Computed values

Q: What does DFT (LDA) give for α-silicon nitride (biaxial ε∥ = +1%, (11-20) plane)?
A: The mh* (harmonic average over directions) is 1.460 m_0.

Task: estimate the DFT (LDA) result for CaZrO3 (calcium zirconate) (space group Pnma, No. 62).
Answer: mh* (harmonic average over directions) 0.828 m_0